DFT results

ωB97M(2) with measured sublimation enthalpies and rev-vdW-DF2's formation energy of the solid predicts that 2 IrF6 (g) + 15 AlH(CH3)2 (g) → Ir2Al9 (s) + 6 Al(CH3)F2 (g) + 9 CH3 (g) + 15 CH4 (g) (remark: the same calculation in ωB97M-V missed its lab check) has a ΔH_rxn(298 K) of -35.42 eV.
HSE06 (relaxed in HSE06) gives N on O's site in amorphous In2O3 (at an O site originally bonded to In at 2.09 Å, In at 2.10 Å, In at 2.17 Å) (remark: a learned potential made the glass; not checked against measurements, and a related check on crystals missed; the RPA puts such levels lower in energy; one site in one model) a (+1/-1) CTL below the CBM of 0.40 eV.
r2SCAN+rVV10 predicts that N2/graphene (one molecule, free-standing sheet, one C6 ring missing, 6 rim C replaced by N) (in its physisorption well on the way in) has a displacement of the most displaced sheet atom of 0.02 Å and a net spin moment of 0.00 μ_B.
optB88-vdW//r2SCAN+rVV10 predicts that the reaction SiMe2(tBu)(NMe2) → SiMe2(tBu)* + NMe2* (SiMe2(tBu)(NMe2) = (tert-butyl)(dimethylamino)dimethylsilane) on bare Ru(0001) (1.01 nm² cell) (remark: r2SCAN+rVV10 missed its lab check on barriers; a lower path may exist; crowded by its periodic images) has a ΔE‡ (from the adsorbed state) of 1.34 eV and an E_TS − E(separated reactants) of 0.30 eV.
LAK + Boltzmann transport gives Ni-terminated CsCl-type NiAl(210) with a flat, clean surface (primitive surface cell) (remark: the same calculation in r2SCAN missed its lab check on pure metals) a complement of the specularity parameter, 1 - p (0 for specular scattering) of 0.747, an excess resistivity × film thickness per surface, thick-film limit, mean over current directions of 9.77 μΩ cm nm, a Δρ·d per surface, thick-film limit, I ∥ [001] of 8.11 μΩ cm nm, a Δρ·d per surface, thick-film limit, I ∥ [1-20] of 11.42 μΩ cm nm, a diffuse fraction (1 − p) for the unrelaxed atomic positions, 0 for mirror-like reflection of 0.739 and a (ρ − ρ_bulk)·d per surface of a thick film in the fully diffuse limit of 13.07 μΩ cm nm.
r2SCAN-D4//PBE0-D3(BJ) gives gaseous Co(iPr-amd)3 (iPr-amd: N,N'-diisopropylacetamidinato) a singlet–triplet gap, E(triplet) − E(singlet) of 52.3 kJ/mol.
DD-PBE0 on HSE06 geometries gives interstitial H next to interstitial H in monoclinic HfO2 in P21/c (charge -1, spin 1/2, about Ci symmetry, nucleus: Hf with 2 H at 2.05 to 2.49 Å and 7 O at 2.07 to 2.28 Å, 2.05 Å from the atom with the most spin, mean of 2 alike) (remark: this charge is never the stable one) a ∫(ρ↑ − ρ↓) dV over the atom's Voronoi cell of 0.131 electrons.
r2SCAN gives a B-on-Si substitution complexed with a C-on-O substitution in alpha-quartz silica in #154 (charge 0, C1 symmetry, atom: the defect's C, with 1 O, 1 B and 1 Si as neighbours) a largest wavenumber from the one-atom partial Hessian (rest of the lattice frozen) of 970 cm⁻¹, a single-atom vibrational frequency along the axis of intermediate stiffness with all other atoms frozen of 912 cm⁻¹ and a lowest principal Einstein frequency of the atom with the rest of the lattice held fixed of 431 cm⁻¹.
ωB97M-V//PBE0-D3(BJ) predicts that the gas-phase reaction MnCp(CO)2(NH3) → MnCp(CO)(NH3) + CO (remark: this method missed its lab check; unsure, as CCSD(T) disagrees; a ground state's spin is unsure) has a bond dissociation enthalpy at 298 K of 137.4 kJ/mol, a reaction free energy at 298 K and 1 bar of 83 kJ/mol, a reaction free energy at 500 K and 1 bar of 45 kJ/mol and a reaction free energy at 700 K and 1 bar of 9 kJ/mol.
r2SCAN-D4//ωB97X-D3(BJ) predicts that the gas-phase dipolar dissociation e⁻ + C2F4 → CF2⁺ + CF2⁻ + e⁻ (parent molecule: tetrafluoroethylene) (remark: not checked against measurements) has a reaction threshold energy from thermochemistry at 0 K of 13.78 eV.
rev-vdW-DF2//r2SCAN+rVV10 gives tetrakis(dimethylamido)molybdenum adsorbed on a full inhibitor layer of butanethiol (bound by BuSH → C4H9S* + ½ H2; 5.9 per nm²) on clean Mo(110) surface (1.54 nm² supercell) (remark: not checked against measurements) an adsorption energy of the intact molecule, negative when bound of -0.41 eV.
r2SCAN gives B at the coherent Rh(111)/Ru(0001) interface (energetically preferred interstitial position, 0.75 nm² per solute atom, surface-cell ratio 1:1, rotation angle 0°, -0.6% and -0.6% strain applied to Ru) (remark: not checked against measurements; an idealized interface, with no sites tried inside the Ru) an E_seg relative to an interstitial site in bulk Rh (negative if bound) of -0.07 eV.
CCSD(T)//ωB97X-D3(BJ) gives the gas-phase ion-pair formation e⁻ + GaMe(NH2) → GaMe⁺ + NH2⁻ + e⁻ (remark: not checked against measurements) a reaction threshold energy from thermochemistry at 0 K of 9.27 eV.
RPBE predicts that N at the Σ11 (113)[1-10] symmetric tilt grain boundary in fcc Cu (one solute atom per 0.85 nm²) (remark: only its sign in r2SCAN was checked against measurements) has a Δ(2γ_int) per solute atom in the Rice-Wang model, solute at its most stable site on either fracture surface (negative = embrittling) of -0.59 eV.
r2SCAN predicts that polar orthorhombic (space group No. 29) Hf0.5Zr0.5O2 with Ca on 3.12% of cation sites, compensating V_O on 1.56% and uncompensated V_O on 1.56% of O sites (zero pressure, single Zr16Hf15CaO62 SQS realization, uniform (no nucleation or domain walls) switching via Pbcm with through-plane O displacement past the cations) (remark: not checked against measurements) has a polarization switching barrier of 161.1 meV per formula unit, an energy offset of the reversed-polarization state from the starting state, without dopant migration of 8.9 meV per formula unit and a half the switched polarization along c of 67.7 μC/cm².
LC-ωPBE-D3(BJ)/SMD//B3LYP-D4 predicts that the aqueous cleavage of the Si-Si bond of SiF-Si across the dimer of a nine-atom cage cut from Si(100) and capped with H (a cluster model of silicon) by water (3 further explicit waters, in pure water, direct path with no adduct) (remark: this method missed its lab check) has a ΔG_RC relative to isolated reactants (T = 25 °C) of 22.0 kJ/mol, a ΔG(TS1) vs. separated reactants (Si-O forms, Si-Si breaks, H transfer, 25 °C) of 100.7 kJ/mol, an intermediate free energy referenced to the free reactants (bond broken, entering group bonded to the centre, 25 °C) of 70.0 kJ/mol, a free energy of the second transition state (2 hydrogen transfers) with respect to the isolated reactants at 25 °C of 72.6 kJ/mol and a G_rel of the product complex (25 °C, reference: infinitely separated reactants) of -69.2 kJ/mol.
LAK with a full core hole on r2SCAN geometries gives an O atom (neighbours Zn at 1.98 Å (which has 4 O), In at 2.04 Å (4 O), In at 2.16 Å (5 O), Zn at 2.17 Å (5 O)) in amorphous In-Ga-Zn-O (In:Ga:Zn = 2:1:2) (defect-free cell from quench 1, reconstructed into a lower-energy geometry, 1 eV spectral smearing, energy scale anchored to the experimental peak of ZnO) (remark: such values missed their lab check; a learned potential made the glass) a X-ray absorption onset E_onset at the O K edge (0.25 Mb criterion) of 531.45 eV, an intensity-weighted mean energy of the O K-edge absorption (528–548 eV) of 538.44 eV, an energy of the 1st of 3 peaks in the oxygen K-edge X-ray absorption spectrum of 533.2 eV, an O K-edge absorption peak energy (2nd of 3 peaks) of 535.5 eV and an O K-edge photoabsorption peak location (no. 3 of 3) of 539.2 eV.
binary-encounter-Bethe (BEB) theory on Hartree-Fock orbitals with an ωB97M-V threshold predicts that gaseous GeF3(NH2) (name: aminotrifluorogermane) (remark: not checked against measurements) has an ionization rate constant K_iz for Maxwellian electrons at T_e = 2 eV of 3.6e-17 m³/s, an ionization rate constant K_iz for Maxwellian electrons at T_e = 3 eV of 4.3e-16 m³/s, an ionization rate constant K_iz for Maxwellian electrons at T_e = 5 eV of 4.1e-15 m³/s and an ionization rate constant K_iz for Maxwellian electrons at T_e = 10 eV of 3.1e-14 m³/s.
r2SCAN on PBEsol geometries predicts that a random distribution of Sc on the Si sublattice of scandium monosilicide in #63 (defect-to-lattice-site ratio 6.2:100, corresponding to 12% of the silicon positions) has an approx. Sc share of PDOS(E_F) of 92 % and an approx. Si share of PDOS(E_F) of 8 %.
r2SCAN+rVV10 gives hexafluoroacetylacetone (enol) adsorbed on Ge(100)-(2×1), with one Cl on each dimer atom (molecular adsorption, coverage 0.78 nm⁻²) (remark: not checked against measurements) an E_ad (negative values indicate attraction to the surface) of -0.42 eV.
r2SCAN ΔSCF on r2SCAN+rVV10 geometries gives a surface N atom (bonded to 2 H and Si, and to Si of the adsorbate; 0.8 Å below the adsorbate-free surface's top heavy atom) beside intact adsorbed SiHCl3 on amorphous Si3N4 with NH2 and NH surface densities of 4.3 and 4.3 nm⁻², respectively (surface coverage 0.86 nm⁻²) (remark: its lab check passed, but had no case like this; one small patch, and a learned potential made the glass; the surface is metastable, as it has a lower form) a BE(N 1s) relative to E_vac of the surface prior to adsorption (single-line experimental calibration) of 403.52 eV, a N 1s relative binding energy (substrate line set to zero) of 2.50 eV, a N 1s initial-state shift vs. the substrate line of 1.99 eV and a final-state contribution to the N 1s core-level shift relative to the substrate peak of 0.51 eV.
HSE06 (relaxed in HSE06) + transition-state theory with r2SCAN prefactors predicts that H interstitial in amorphous Ga-Zn-O (Ga:Zn = 1:1) (number of atoms: 162, sample index: 5) (remark: a learned potential made the glass; the activation energy is too high, to judge by measurements) has a log10 of the defect diffusion coefficient in cm²/s for charge state +1 at 100 °C of -15.4, a log10 of the defect diffusion coefficient in cm²/s for charge state +1 at 200 °C of -12.6, a log10 of the defect diffusion coefficient in cm²/s for charge state +1 at 300 °C of -10.7 and a log10 of the defect diffusion coefficient in cm²/s for charge state +1 at 400 °C of -9.4.
optB88-vdW//rev-vdW-DF2 gives SiCl2 adsorbed on Ni-terminated δ-Ni2Si(100) (axes b < a < c) (remark: the same calculation in rev-vdW-DF2 missed its lab check on binding energies) a free energy of adsorption with harmonic vibrational contributions at 200 °C and 10 Pa of -1.24 eV, a free energy of adsorption with harmonic vibrational contributions at 300 °C and 10 Pa of -0.98 eV and a free energy of adsorption with harmonic vibrational contributions at 400 °C and 10 Pa of -0.72 eV.
PBEsol on HSE06 geometries predicts that a C-on-O substitution in monoclinic gallium oxide (charge +1, spin 1/2, on the O site with 3 Ga at a mean 1.87 Å, about Cs symmetry, nucleus: Ga with 5 O at 1.90 to 2.07 Å, 2.99 Å from the atom with the most spin) (remark: this charge is never the stable one) has a nuclear quadrupole coupling constant (NQCC) of gallium-69 of 22.7 MHz and a ∫(ρ↑ − ρ↓) dV over the atom's Voronoi cell of 0.006 electrons.